Simulation summary

## W₅₄Si₃₆N₁₀ with an amorphous structure, generated by melt quenching
GGA-PBEsol results
remark: a learned potential made the glass
shortest distance from N to the nearest N: 2.58 Å
shortest distance from N to the nearest Si: 1.71 Å
shortest distance from N to the nearest W: 1.95 Å
shortest distance from Si to the nearest Si: 2.32 Å
shortest distance from Si to the nearest W: 2.37 Å
shortest distance from W to the nearest W: 2.48 Å

## amorphous Ru54Ta36N10, melt-quenched
GGA-PBEsol results
remark: a learned potential made the glass
shortest distance from N to the nearest N: 2.51 Å
shortest distance from N to the nearest Ta: 1.97 Å
shortest distance from N to the nearest Ru: 1.92 Å
shortest distance from Ta to the nearest Ta: 2.74 Å
shortest distance from Ta to the nearest Ru: 2.40 Å
shortest distance from Ru to the nearest Ru: 2.34 Å

## Ir (Fm-3m), randomly placed interstitial N atoms, 5.8 per 100 lattice sites
GGA-PBEsol results
shortest distance from N to the nearest N: 2.63 Å
shortest distance from N to the nearest Ir: 1.88 Å
shortest distance from Ir to the nearest Ir: 2.47 Å

## cobalt monosilicide (P2₁3), N atoms dispersed at random in the lattice interstices, 3.1 defects per 100 lattice sites
GGA-PBEsol results
shortest distance from N to the nearest N: 2.82 Å
shortest distance from N to the nearest Co: 1.81 Å
shortest distance from N to the nearest Si: 1.69 Å
shortest distance from Co to the nearest Co: 2.47 Å
shortest distance from Co to the nearest Si: 2.15 Å
shortest distance from Si to the nearest Si: 2.37 Å